Computed values

compound  case  method  remark  result
chlorine adatom on the (110) face of RuAl with both aluminum and ruthenium in the terminating layer  -  RPBE//rev-vdW-DF2  the same calculation in rev-vdW-DF2 missed its lab check  binding energy to the surface (negative if bound) -3.13 eV; formation energy relative to HCl(g) and H2(g) -0.93 eV
CH3 coadsorbed with a pre-existing acetylacetonate adlayer (2.4 acac per nm²) on an Al/Ni-terminated NiAl(110) slab  1.64 nm² cell, acac: acetylacetonate  r2SCAN+rVV10//rev-vdW-DF2  the same calculation in rev-vdW-DF2 missed its lab check on clean surfaces  binding energy to the surface (negative if bound) -1.62 eV
MoO2F2 adsorbed on Mo(110) precovered with 23.2 B per nm²  1.12 nm² cell  r2SCAN+rVV10//rev-vdW-DF2  the same calculation in rev-vdW-DF2 missed its lab check on clean surfaces  binding energy to the surface (negative if bound) -1.98 eV
H2 adsorbed on Ni-terminated δ-Ni2Si(100) (axes b < a < c) precovered with 2.9 PF3 per nm²  1.05 nm² cell  optB88-vdW//rev-vdW-DF2  the same calculation in rev-vdW-DF2 missed its lab check on clean surfaces  binding energy to the surface (negative if bound) -0.56 eV; adsorption energy relative to that on the clean surface (positive = destabilized) -0.04 eV